Calculated properties

With optB88-vdW, we obtain for CGeSn$_{2}$ (Pm) (at a pressure of 12 GPa) a volume of 18.0 Å³/atom.

With DFT-PBE, we obtain for Ag$_{3}$CoCu$_{2}$ (P4mm) (at a pressure of 3 GPa) a volume of 14.4 Å³/atom.

Calculations on Ga2Al2SiO8 (C2/m) with DFT-r2SCAN yield a volume of 10.1 Å³/atom.

With DFT-PBEsol, we obtain for Fe$_{4}$Ni$_{2}$PdPt (Pmm2) (-4.5% isotropic strain within the (100) plane) a volume of 11.7 Å³/atom.

With MACE-MPA-0+D3(BJ) (machine-learned potential), we obtain for trigonal ordered Ba0.5Ca0.5Sb2O6 (P-31m, trigonal) (-0.8% biaxial strain in the (0001) plane) a volume of 14.6 Å³/atom.

With PET-OMat-S (machine-learned potential), we obtain for AgNiCu2Al4 (Pmmm) (+4.5% biaxial strain in the (001) plane) a volume of 13.8 Å³/atom.

Calculations on In6S2Se3Te4 (Cm) with PET-OMat-S+D3(BJ) (machine-learned potential) yield a volume of 29.4 Å³/atom.

Calculations on GeHfN$_{8}$Si$_{4}$ (Pm) with DFT-PBEsol yield a volume of 11.7 Å³/atom.

With DFT-PBE, we obtain for Mg$_{5}$O$_{6}$Zn (C2/m) a volume of 9.7 Å³/atom.

With MACE-MPA-0 (machine-learned potential), we obtain for HfSe$_{8}$Zr$_{3}$ (I$\bar{4}$2m) a volume of 24.6 Å³/atom.

With DFT-PBEsol, we obtain for CN$_{3}$Zr$_{4}$ (Cmmm) a volume of 12.0 Å³/atom.

With DFT-r2SCAN, we obtain for double perovskite LiO$_{6}$ReSr$_{2}$ (Fm$\bar{3}$m) a volume of 12.1 Å³/atom.